crystal  symmetry  method  mean distance from Sn to its 5 nearest neighbours [Å]  mean distance from Si to its 5 nearest neighbours [Å]
Y4Zn2SnSiN8  Cm  DFT-PBEsol  2.312  2.068